Cs2AgBiF6 [Fm-3m] by r2SCAN -> splitting between the top two valence bands at the VBM 0.57 eV
InTaO3 [C2/m] by a calculation of effective masses (r²SCAN on HSE06's structure, without spin-orbit coupling) -> splitting between the top two valence bands at the VBM 0.63 eV
Bi2O2Se [I4/mmm] by r2SCAN -> splitting between the top two valence bands at the VBM 0.19 eV
Ba3SrO4 [Pm-3m] by a calculation of effective masses (r²SCAN on HSE06's structure, without spin-orbit coupling) -> splitting between the top two valence bands at the VBM 0.00 eV
GaGeO3 [P-31m] by a calculation of effective masses (r²SCAN on HSE06's structure, without spin-orbit coupling) -> splitting between the top two valence bands at the VBM 1.01 eV
Cu3PS4 [Pmn2_1] by a calculation of effective masses (r²SCAN on HSE06's structure, without spin-orbit coupling) -> splitting between the top two valence bands at the VBM 0.42 eV
HgAl2Se2 [R-3m] by r2SCAN -> splitting between the top two valence bands at the VBM 1.28 eV
ordered Mg0.75Hg0.25S [P-43m] by a calculation of effective masses (r²SCAN on HSE06's structure, without spin-orbit coupling) -> splitting between the top two valence bands at the VBM 0.00 eV
La3MgAlS7 [P6_3] by a calculation of effective masses (r²SCAN on HSE06's structure, without spin-orbit coupling) -> splitting between the top two valence bands at the VBM 0.00 eV
CaPbTe2 [R-3m] by r2SCAN -> splitting between the top two valence bands at the VBM 0.67 eV
TiS3 [P21/m] by r2SCAN -> splitting between the top two valence bands at the VBM 0.11 eV
Bi2SnSe4 [R-3m] by r2SCAN -> splitting between the top two valence bands at the VBM 1.06 eV
Ba16HgMn7I48 [P-1] by r²SCAN+U+rVV10 -> splitting between the top two valence bands at the VBM 0.09 eV, closest approach in energy of the top valence band to the next lower band around the VBM 0.00 eV, magnitude of the exchange splitting of the valence band edge 0.01 eV
Mg2GaPN4 [Pmn21] by a calculation of effective masses (r²SCAN on HSE06's structure, without spin-orbit coupling) -> splitting between the top two valence bands at the VBM 0.55 eV
LaPS [Pnma] by a calculation of effective masses (r²SCAN on HSE06's structure, without spin-orbit coupling) -> splitting between the top two valence bands at the VBM 0.04 eV
Li3SbS4 [Pmn2_1] by a calculation of effective masses (r²SCAN on HSE06+D3's structure, without spin-orbit coupling) -> splitting between the top two valence bands at the VBM 0.01 eV